Calculated properties

According to r²SCAN+rVV10, Al_6/InP(110) (clean surface) (most stable isomer not lying flat on the surface) (remark: may include a change of the surface itself) has a shortest Al-Al distance within the cluster of 2.60 Å, a shortest distance to a surface P atom of 2.34 Å, a net Bader charge on the cluster of 4.52 e, a net Hirshfeld spin moment on the cluster of 0.0 μB and an adhesion energy against the free cluster frozen in this shape (positive if bound) of 8.09 eV.